First-principles data

[GGA-PBEsol] WMo (010) [Cmmm, No. 65], slab thickness = 11.2 Å: electronic DOS in a window of about ±0.2 eV centered on the Fermi energy = 0.747 states/eV per atom
[PBE+D3(BJ)] Mg2Sn3O8 (100) [C2/m, No. 12], slab thickness = 14.8 Å: calculated E_gap = 2.34 eV